| crystal | symmetry | method | shear modulus [GPa] | Young's modulus [GPa] |
|---|---|---|---|---|
| V4ZnO11 | No. 12 | r²SCAN | 48 | 119 |
| V2CaO4 | No. 70 | r2SCAN+U | 31 | 85 |
| K4AuI3 | Cmmm | r2SCAN+rVV10 | 7 | 18 |
| Mn5Fe3Si16 | Cm | r²SCAN | 127 | 305 |
| BiO2F | No. 123 | r²SCAN | 50 | 124 |
| RuTcTi2 | No. 225 | r²SCAN | 99 | 258 |
| CrNdB4 | No. 65 | r²SCAN | 187 | 423 |
| Sn4AlGaRb2 | No. 4 | r²SCAN | 28 | 67 |
| VCa5O6 | No. 12 | r2SCAN+U | 85 | 208 |
| SnLiB6 | No. 64 | r2SCAN+rVV10 | 103 | 248 |
| Hf2ZrTiN4 | R-3m | r²SCAN | 172 | 425 |
| PbSc2S4 | Pnma | r²SCAN | 37 | 96 |
| Pt2Ta | No. 71 | r²SCAN | 112 | 297 |
| SnRb5P3 | No. 14 | r2SCAN+rVV10 | 10 | 25 |
| Al2Yb2O5 | No. 62 | r²SCAN | 81 | 208 |
| Ru3TaC | No. 221 | r2SCAN+rVV10 | 163 | 419 |
| AlOs4Zr3 | No. 166 | r²SCAN | 106 | 275 |
| Pt2Pd3Ba8 | No. 12 | r²SCAN | 9 | 23 |
| Ti2Bi2O7 | No. 46 | r2SCAN+U | 30 | 84 |
| Sr2Cs6Si2S8IBr | No. 4 | r²SCAN | 7 | 18 |
| AcHO | No. 62 | r²SCAN | 38 | 99 |
| Co7Pt | Fm-3m | r²SCAN | 100 | 259 |
| Bi2CdPt2Lu | No. 122 | r2SCAN+rVV10 | 35 | 95 |
| Ni2CaAs2 | No. 139 | PBEsol | 46 | 118 |
| W3Ge | Pm-3n | r²SCAN | 133 | 345 |
| W2IrB6 | Cmcm | r²SCAN | 252 | 600 |
| Al2Ti2C | No. 164 | r2SCAN+D4 | 101 | 242 |
| NiMg30SrO32 | No. 123 | r2SCAN+U | 125 | 299 |
| NiCs2O2 | No. 139 | r2SCAN+U | 10 | 27 |
| Be4SiC3 | P-4m2 | r²SCAN | 229 | 506 |
| AlRu2Fe2Si3 | No. 224 | r²SCAN | 132 | 339 |
| Bi2Ir3TiHf2Sb | No. 119 | r²SCAN | 65 | 172 |